- La4Ti3O12 (R-3, rhombohedral), (0001)-oriented surface: r2SCAN+rVV10 VBM depth below vacuum 5.5 eV
- In2SnTe (I-42d, tetragonal), (110)-oriented surface: DFT (r2SCAN) VBM depth below vacuum 4.7 eV
- Bi4O7 (P-1), (110) surface: DFT (r2SCAN) VBM depth below vacuum 5.2 eV
- Ba2CuO3 (Immm, orthorhombic), (001)-oriented surface: r2SCAN+rVV10 VBM depth below vacuum 2.0 eV
- ordered CdSiAs0.5P1.5 (C2, monoclinic), (30-1)-oriented surface: DFT (r2SCAN) VBM depth below vacuum 5.4 eV
- (NO2)TaF6 (Cmmm), (010) surface: r2SCAN+rVV10 VBM depth below vacuum 9.9 eV
- KBiO2 (C2/c, monoclinic), (010)-oriented surface: DFT (r2SCAN) VBM depth below vacuum 4.0 eV
- GaTaBr8 (Cmcm), (111) surface: DFT (r2SCAN) VBM depth below vacuum 7.3 eV